| Formula | Space group | Theory | Result |
|---|---|---|---|
| Ra2SrF6 | Immm | DFT-r2SCAN | hole mass (along b) 6.8 m_e; hole mass (along a) 8.2 m_e; hole mass (along c) 28 m_e |
| C4H12CoO9 | Cc | r2SCAN+U+rVV10 | hole mass (at 6° from [10−1]) 13 m_e; hole mass (at 27° from the normal to the bc plane) 23 m_e |
| Cs2Hg3Se4 | Ibam | r2SCAN+rVV10 | hole mass (along b) 2.0 m_e; hole mass (along c) 2.4 m_e; hole mass (along a) 5.6 m_e |
| Cs3VCl6 | P21/c | r2SCAN+U+rVV10 | hole mass (at 8° from a) 16 m_e; hole mass (along b) 41 m_e |